{"compound": "ilmenite-type LiNbO3", "space_group": "R-3", "system": "Se substituting for O, 1 in 24", "method": "r²SCAN", "unit-cell edge length a [Å]": 5.275, "lattice parameter c [Å]": 14.75, "average distance from the dopant site to its 4 nearest neighbors [Å]": 2.546, "change in average atomic volume [%]": 6.545}
{"compound": "rhombohedral Bi2 Ca1 O6 Ru1", "space_group": "#146", "method": "r²SCAN", "remark": "doubtful: the cell's symmetry or starting geometry may have kept it from a lower structure", "unit-cell edge length a [Å]": 5.784, "lattice parameter c [Å]": 14.52}
{"compound": "triclinic Cr3 K1 O8", "space_group": "#2", "method": "HSE", "unit-cell edge length a [Å]": 5.143, "lattice constant b [Å]": 5.143, "lattice parameter c [Å]": 7.763}
{"compound": "monoclinic As4 Ba3 Si2", "space_group": "#15", "system": "P incorporated on the As sublattice (PAs) (next to 2 Si), 1 out of 16", "method": "HSE", "unit-cell edge length a [Å]": 9.593, "lattice constant b [Å]": 17.53, "lattice parameter c [Å]": 7.756, "average distance from the dopant site to its 2 nearest neighbors [Å]": 2.305, "change in average atomic volume [%]": -0.382}
{"compound": "kesterite AgCuZnSnSe₄", "system": "Bi incorporated on the Sn sublattice (BiSn), 1 out of 4", "method": "r²SCAN", "unit-cell edge length a [Å]": 5.869, "lattice parameter c [Å]": 11.60, "average distance from the dopant site to its 4 nearest neighbors [Å]": 2.764, "change in average atomic volume [%]": 1.254}
{"compound": "triclinic Hf1 Mg1 Zn11", "space_group": "#2", "system": "Ga incorporated on the Zn sublattice (GaZn) (next to 10 Zn), 1 out of 22", "method": "r²SCAN", "unit-cell edge length a [Å]": 5.330, "lattice constant b [Å]": 6.562, "lattice parameter c [Å]": 6.691, "average distance from the dopant site to its 10 nearest neighbors [Å]": 2.695, "change in average atomic volume [%]": 1.091}
{"compound": "monoclinic La1 P2 Sb1", "space_group": "#8", "method": "r²SCAN", "unit-cell edge length a [Å]": 11.37, "lattice constant b [Å]": 4.004, "lattice parameter c [Å]": 4.355, "angle between the a and c axes of the conventional cell [degrees]": 91.53}
{"compound": "AuCu3-type UAl₃", "expt.": "a = 4.254 Å (ordered Cu3Au type), density = 6.7 g/cm³ (293 K)", "method": "GGA-PBEsol", "remark": "not the ground state", "unit-cell edge length a [Å]": 4.218, "ρ_calc [g/cm^3]": 7.057, "mean nearest-neighbour distance [Å]": 2.983, "shortest interatomic distance [Å]": 2.983}
{"compound": "monoclinic Ag1 Co1 Cu1 Ni3 Sn2", "space_group": "#6", "method": "GGA-PBEsol", "unit-cell edge length a [Å]": 4.713, "lattice constant b [Å]": 4.286, "lattice parameter c [Å]": 5.342, "ρ_calc [g/cm^3]": 9.908, "mean nearest-neighbour distance [Å]": 2.581, "average nearest-neighbor distance around Cu (CN = 12) [Å]": 2.660}
{"compound": "tetragonal Ba2 Ge3 In1 Zn4", "space_group": "#115", "system": "Si incorporated on the In sublattice (SiIn), 1 out of 4", "method": "r²SCAN", "unit-cell edge length a [Å]": 4.509, "lattice parameter c [Å]": 10.88, "average distance from the dopant site to its 4 nearest neighbors [Å]": 2.582, "change in average atomic volume [%]": -1.180}
{"compound": "khatyrkite (Al₂Cu)", "system": "Na incorporated on the Al sublattice (NaAl), doped with 3.12% sodium", "method": "r²SCAN", "unit-cell edge length a [Å]": 6.033, "lattice parameter c [Å]": 4.806, "average distance from the dopant site to its 15 nearest neighbors [Å]": 3.004, "change in average atomic volume [%]": 1.244}
{"compound": "rhombohedral Ca1 Ni1 Sr1 Zn1", "space_group": "#160", "method": "r²SCAN", "unit-cell edge length a [Å]": 4.189, "lattice parameter c [Å]": 22.85}
{"compound": "tetragonal P3 Pd4 Sb1 Sr2", "space_group": "#115", "system": "Sn incorporated on the Sb sublattice (SnSb), 1 out of 4", "method": "r²SCAN", "unit-cell edge length a [Å]": 4.334, "lattice parameter c [Å]": 10.31, "average distance from the dopant site to its 4 nearest neighbors [Å]": 2.635, "change in average atomic volume [%]": -0.133}
{"compound": "Fe2NiAl3", "space_group": "P4/mmm", "system": "Sn substituting for Al (next to 6 Al, 4 Fe and 4 Ni), 1 in 12", "method": "GGA-PBEsol", "unit-cell edge length a [Å]": 2.887, "lattice parameter c [Å]": 8.500, "average distance from the dopant site to its 14 nearest neighbors [Å]": 2.690, "change in average atomic volume [%]": 2.405}
{"compound": "AuInSn", "space_group": "P63mc", "method": "r²SCAN", "unit-cell edge length a [Å]": 4.538, "lattice parameter c [Å]": 8.187}
{"compound": "orthorhombic Al8 Ga3 La3", "space_group": "#71", "system": "Pb incorporated on the Ga sublattice (PbGa) (12-fold site), 1 out of 9", "method": "r²SCAN", "unit-cell edge length a [Å]": 4.495, "lattice constant b [Å]": 10.23, "lattice parameter c [Å]": 12.99, "average distance from the dopant site to its 12 nearest neighbors [Å]": 3.222, "change in average atomic volume [%]": 1.544}
{"compound": "cubic As1 Cu3 S4", "space_group": "#215", "system": "Pb incorporated on the As sublattice (PbAs), 1 out of 4", "method": "r²SCAN", "unit-cell edge length a [Å]": 5.298, "average distance from the dopant site to its 4 nearest neighbors [Å]": 2.577, "change in average atomic volume [%]": 2.438}
{"compound": "trigonal Nb1 Se8 Ta1 W2", "space_group": "#156", "system": "In incorporated on the W sublattice (InW) (site 2 of 2), 1 out of 8", "method": "r²SCAN+rVV10", "unit-cell edge length a [Å]": 3.418, "lattice parameter c [Å]": 25.95, "average distance from the dopant site to its 6 nearest neighbors [Å]": 2.678, "change in average atomic volume [%]": 1.981}
{"compound": "rutile-type RuO₂", "system": "Ca incorporated on the Ru sublattice (CaRu), 1 out of 8", "method": "GGA-PBEsol", "unit-cell edge length a [Å]": 4.566, "lattice parameter c [Å]": 3.083, "average distance from the dopant site to its 6 nearest neighbors [Å]": 2.204, "change in average atomic volume [%]": 4.237}
{"compound": "In2Ga2P3As", "space_group": "Amm2", "system": "Si substituting for In, 1 in 8", "method": "r²SCAN", "unit-cell edge length a [Å]": 4.083, "lattice constant b [Å]": 8.005, "lattice parameter c [Å]": 11.34, "average distance from the dopant site to its 4 nearest neighbors [Å]": 2.316, "change in average atomic volume [%]": -1.533}
{"compound": "triclinic Cd4 Hg1 S4 Se1", "space_group": "#1", "system": "In incorporated on the Cd sublattice (InCd) (site 1 of 4), 1 out of 12", "method": "r²SCAN", "unit-cell edge length a [Å]": 4.221, "lattice constant b [Å]": 5.954, "lattice parameter c [Å]": 11.15, "average distance from the dopant site to its 4 nearest neighbors [Å]": 2.552, "change in average atomic volume [%]": 1.210}
{"compound": "tetragonal Ag1 Pd15 Sn4", "space_group": "#123", "method": "r²SCAN", "unit-cell edge length a [Å]": 4.005, "lattice parameter c [Å]": 19.85}
{"compound": "monoclinic Cs1 F6 La1 Rb2", "space_group": "#12", "method": "HSE", "unit-cell edge length a [Å]": 12.10, "lattice constant b [Å]": 7.085, "lattice parameter c [Å]": 6.979, "ρ_calc [g/cm^3]": 3.720, "mean nearest-neighbour distance [Å]": 2.477, "angle between the a and c axes of the conventional cell [degrees]": 123.8}
{"compound": "monoclinic Cd2 Cu1 In1 Se4", "space_group": "#8", "method": "r²SCAN", "unit-cell edge length a [Å]": 15.67, "lattice constant b [Å]": 4.219, "lattice parameter c [Å]": 7.290, "ρ_calc [g/cm^3]": 5.596, "mean nearest-neighbour distance [Å]": 2.529, "angle between the a and c axes of the conventional cell [degrees]": 117.7}